Calculated properties

compound, symmetry, case, method, remark, result
As1 F1 O1, Pna2_1, "neutral F-site vacancy (VF), 24-atom cell", r2SCAN+D3(BJ), -, net spin moment of the cell 1 μB; largest spin moment on one atom 0.201 μB
KRhTe2 (potassium rhodium telluride), R-3m, "Mn-on-Rh substitution (MnRh), 1 in 7", r2SCAN meta-GGA, -, net spin moment of the cell 4 μB; largest spin moment on one atom 4.230 μB
At6 V1 Zr1, P-31m, "neutral Zr antisite on the At site (Zr_At), 24-atom cell", r2SCAN+D3(BJ), -, net spin moment of the cell 8 μB; largest spin moment on one atom 2.637 μB
wurtzite-stannite Cu2MnSiS4, -, "Sb-on-S substitution (SbS) (site 2 of 3), 1 in 16", r2SCAN meta-GGA, -, net spin moment of the cell 19 μB; largest spin moment on one atom 4.336 μB
S2 Se3 Zn5, Cm, "Ga-on-Zn substitution (GaZn) (site 3 of 3), 1 in 15", optB86b-vdW, "doubtful: the moment doesn't fit the electron count, so bands are partly filled on this k-mesh", net spin moment of the cell 0.554 μB; largest spin moment on one atom 0.147 μB
YUO4, I41/amd, "W substituting for U, 1 in 4", DFT (PBEsol), -, net spin moment of the cell 4 μB; largest spin moment on one atom 0.933 μB
Ba2LaRuO6 (barium lanthanum ruthenium oxide), P-1, "Zr-on-Ru substitution (ZrRu), 1 in 4", r2SCAN meta-GGA, not the ground state, net spin moment of the cell 8 μB; largest spin moment on one atom 1.627 μB
C2 Cr1 N3 Ti4, R3m, "F-on-N substitution (FN) (site 1 of 3), 1 in 12", r2SCAN meta-GGA, doubtful, net spin moment of the cell 8.459 μB
In3GaAl2P6, Pm, "neutral P vacancy (site 6 of 6), 24-atom cell", PBEsol+SOC, doubtful, net spin moment of the cell 0.029 μB; largest spin moment on one atom 0.002 μB
Cu2CrSe4, I-42m, "neutral Cr-on-Cu antisite, 35-atom cell", rVV10, -, net spin moment of the cell 1 μB; largest spin moment on one atom 1.042 μB
Mg2 O5 Te1, C2/c, "Sb-on-Mg substitution (SbMg), 1 in 12", HLE16, -, net spin moment of the cell 0.999 μB; largest spin moment on one atom 0.214 μB
Ta2O5 (tantalum oxide), Pmmn, "Pt-on-Ta substitution (PtTa), 12.5% Pt", r2SCAN+rVV10, "doubtful: the moment doesn't fit the electron count, so bands are partly filled on this k-mesh", net spin moment of the cell 0.875 μB; largest spin moment on one atom 0.262 μB
rhombohedral GeTe, -, "Cr-on-Ge substitution (CrGe), 6.25% Cr", r2SCAN meta-GGA, -, net spin moment of the cell 4 μB; largest spin moment on one atom 3.978 μB
dolomite-type MnB2SnO6, -, "neutral Sn-site vacancy (VSn), 40-atom cell", r2SCAN+rVV10, -, net spin moment of the cell 16 μB; largest spin moment on one atom 3.835 μB
Br6 I1 K1, P-1, "neutral Br-site vacancy (VBr) (next to 1 I), 24-atom cell", DFT (PBEsol), -, net spin moment of the cell 1 μB; largest spin moment on one atom 0.429 μB
herzenbergite (SnS), -, "Ir-on-Sn substitution (IrSn), 1 in 16", DFT (PBEsol), "doubtful: the moment doesn't fit the electron count, so bands are partly filled on this k-mesh", net spin moment of the cell 0.525 μB; largest spin moment on one atom 0.131 μB